## RbLi2F3 (Immm)
PET-MAD-S 1.6 (machine-learned potential) results
volume: 12.1 Å³/atom

## SrPdAg4 (P-6m2), lattice parameters set to SrPdCu4 values
PBEsol results
remark: without LO-TO splitting
top optical phonon: 355 cm-1

## Ca3PN3 (P4/mmm)
PBEsol results
remark: without LO-TO splitting
top optical phonon: 1014 cm-1

## tetragonal scheelite lutetium niobate, +1% (001) biaxial strain
HSE06 results
calculated smallest direct gap: 5.426 eV

## SrGaB2O6 (R-3)
HSE06 results
volume: 11.4 Å³/atom

## TaTiGe2Si2 (C2), lattice parameters set to ZrTiGe2Si2 values
rSCAN results
density of states within about 0.2 eV of the Fermi level: 0.329 states/eV per atom

## VGe2 (vanadium digermanide) (I4/mmm)
PET-OMat-S (machine-learned potential) results
volume: 14.9 Å³/atom

## MgScIrPt (P4mm)
HSE06 results
remark: doubtful
mean Fermi velocity: 4.484 10⁵ m/s

## Re4S4TeSe3 (R3m)
HSE06 results
energy of formation: -0.54 eV/atom

## TiIrAl5 (P4/mmm)
HSE06 results
lowest optical phonon at the zone centre (negative if imaginary): 140.0 cm⁻¹

## Ag3TaS3Se (R3m)
PBEsol results
lowest optical phonon at the zone centre (negative if imaginary): 46.33 cm⁻¹
mean electronic relative permittivity: 5.255
mean lattice thermal conductivity at 300 K: 2.988 W/(m K)
lattice thermal conductivity across the c axis at 300 K: 2.916 W/(m K)
lattice thermal conductivity along the c axis at 300 K: 3.133 W/(m K)
mean lattice thermal conductivity at 300 K with a single isotope of each element: 2.998 W/(m K)

## NbMoGe4 (C2/m)
r2SCAN+SOC results
energy of formation: -0.17 eV/atom